Q: What does r2SCAN give for B2CoFe3 (Fmm2, No. 42)?
A: The magnetization M is 1.31 μ_B/atom.

Task: estimate the PBEsol result for ZrVP (Pnma) (-0.5% biaxial strain in the (100) plane).
Answer: density of states within about 0.4 eV of the Fermi energy 0.501 states/eV per atom, strain energy 0.966 meV atom⁻¹ and mean in-plane stress σ∥ (positive = tensile) -1.760 GPa

Q: What does PBE give for Ba2SnTiO6 (P4/mmm) (started as P4/mmm)?
A: The lattice parameter a is 5.784 Å, the unit cell dimension c is 4.113 Å, the theoretical density is 6.484 g/cm³, the mean nearest-neighbour (NN) spacing is 2.189 Å and the shortest interatomic distance involving Sn is 2.056 Å.

Task: estimate the PBEsol result for CGe2Si2Sn (I-4m2, No. 119).
Answer: lattice parameter a 3.682 Å, unit cell dimension c 16.74 Å, theoretical density 4.863 g/cm³, mean nearest-neighbour (NN) spacing 2.243 Å, shortest C–neighbor distance in the first coordination shell 2.063 Å and longest center-to-vertex distance in the C coordination polyhedron 2.063 Å